With MS-B86bl, we obtain for orthorhombic YCuAlGa in Cmc2₁ an E_form of -0.52 eV per atom.